Calculated properties

Q: What does r2SCAN give for BaCaIr2O8 in #5 (remark: doubtful: the cell and its end members may not have kept one structure)?
A: The mixing energy relative to BaIrO4 and CaIrO4 in the C2/c structure is 23.89 meV atom⁻¹.